Computed values

We ran LDA (charged gate) on Cl|Ge5Si1|NC at −2% strain with 6×10¹² electrons per cm² and found that its V_gate is -0.414 V and its CET is 1.66 nm. We ran PBEsol on LaGeSi (I4₁md, tetragonal) and found that its volume per atom is 22.1 Å3/atom. When the rhodium (111) facet at a temperature of 180 °C and a strain of +2% is calculated with RPBE harmonic vibrations, the ν(C–O) of atop CO is 2023 cm-1. When the (110) surface of Sc3Cu4Ge4 (Immm) is calculated with r2SCAN (remark: on (110), with the saddle 0.15 eV below the gas), the NH₃ dissociation barrier starting from the gas-phase molecule at the r2SCAN level is 0.00 eV.